Calculated properties

Within DFT-PBE, PbSiC₂ (space group I4̄2d, no. 122) (lattice fixed to that of SnSiC₂) is found to have a Voigt–Reuss–Hill shear modulus of 116.5 GPa, a VRH-averaged elastic modulus E of 290.4 GPa, a C11 of 293.4 GPa, a C12 of 136.4 GPa and a C13 of 140.8 GPa.
Within PBE+D3(BJ), W₃MoS₆Te₂ (space group Pm, no. 6) (biaxially strained by +1.5% in the (001) plane, cell otherwise fixed) is found to have a hole effective mass (harmonic mean over directions) of 0.774 mₑ, an E_strain of 6.207 meV per atom and a mean in-plane stress (negative in compression) of 3.485 GPa.